First-principles data

Compound & Symmetry & Theory & Result \\
\hline
NiIr$_2$F$_9$ & P321 & r²SCAN+U & EFG tensor eigenvalue V$_{zz}$ for Ni 2.17 ×10²¹ V/m²; Ni-site field-gradient asymmetry parameter 0.00; unsigned quadrupole coupling constant (QCC) of Ni 8.50 MHz; frequency of the uppermost Ni NQR line 4.25 MHz \\
Co$_4$PdPt$_4$ & I4/mmm & DFT-r2SCAN & ε$_2$ at 3 eV excluding the intraband (Drude) term 11; ε$_2$ at 5 eV excluding the intraband (Drude) term 5.6 \\